Calculated properties

r²SCAN+rVV10 run on Rb2PtTe2 in Immm finished: a-axis electron effective mass = 0.28 mₑ, electron effective mass me* along the b direction = 0.40 mₑ, electron effective mass along c = 7.4 mₑ
r²SCAN+rVV10 run on TlYbInTe₃ in Cmcm finished: Tl 6s PDOS at EF (states/eV/Tl atom) = 0.004, Tl 6p PDOS at EF (states/eV/Tl atom) = 0.047, Yb 5d PDOS at EF (states/eV/Yb atom) = 0.016, Yb 4f PDOS at EF (states/eV/Yb atom) = 2.55, In 5s PDOS at EF (states/eV/In atom) = 0.061, In 5p PDOS at EF (states/eV/In atom) = 0.017
r²SCAN+rVV10 shifted to the HSE06 gap run on Ag₃BiTe₃ in R3̄ finished: n⊥c (λ = 589 nm) = 4.69, c-axis refractive index at 589 nm = 5.74
DFT (r2SCAN) run on CuGaGe₁₃Si₁₇ in Pm finished: plasma frequency = 1.46 eV, Fermi velocity vF (rms) = 4.11 ×10⁵ m/s, ρ0 × λ = 108 ×10⁻¹⁶ Ω m², lowest free-carrier plasma energy = 0.24 eV, Drude plasma energy (maximum over directions) = 2.36 eV, ρλ product along the best axis = 43.2 ×10⁻¹⁶ Ω m²
r²SCAN shifted to the HSE06 gap run on BaF₄ in R3̄m finished: theoretical absorption onset relative to the band gap = 0.00 eV, direct absorption onset at α = 10 μm⁻¹ = 3.13 eV, direct absorption coefficient at 589 nm = 0.00 per μm, theoretical maximum power conversion efficiency of a 0.5 μm thick solar cell from direct absorption = 3.2 %
DFT (r2SCAN) run on CuNiSbS₄ in Imma finished: minimum Cu–S interatomic distance = 2.26 angstrom, minimum Ni–S interatomic distance = 2.42 angstrom, minimum Sb–S interatomic distance = 2.49 angstrom
DFT (r2SCAN) run on SrMg₂AgAu₄ in R3̄m finished: elastic constant C11 = 103 GPa, elastic constant C12 = 59.3 GPa, elastic constant C13 = 42.4 GPa, elastic constant C33 = 79.3 GPa, elastic constant C44 = 22.0 GPa, elastic constant C14 = -14.4 GPa
hybrid DFT (HSE06) run on C18H10FeN6Pd in Pnnm finished: theoretical direct band gap = 3.48 eV, theoretical band-gap energy (incl. SOC) = 3.43 eV